V$_{3}$GaO$_{9}$ (space group C2/c) by r2SCAN → average volume of gallium atoms by Bader partitioning 6.9 Å³, average volume of vanadium atoms by Bader partitioning 7.7 Å³, average volume of oxygen atoms by Bader partitioning 17.2 Å³
Hg$_{7}$P$_{4}$Br$_{6}$ (space group P2$_{1}$/c) by r2SCAN+rVV10 → average volume of mercury atoms by Bader partitioning 24.7 Å³, average volume of phosphorus atoms by Bader partitioning 19.3 Å³, average volume of bromine atoms by Bader partitioning 32.1 Å³
Ga$_{6}$Ta$_{10}$N (space group P$\bar{3}$1m) by r2SCAN → average volume of tantalum atoms by Bader partitioning 15.7 Å³, average volume of gallium atoms by Bader partitioning 16.7 Å³, average volume of nitrogen atoms by Bader partitioning 10.5 Å³
Y2Ni5Ga4 (space group Fmmm) by r2SCAN → average volume of yttrium atoms by Bader partitioning 15.8 Å³, average volume of nickel atoms by Bader partitioning 15.8 Å³, average volume of gallium atoms by Bader partitioning 15.6 Å³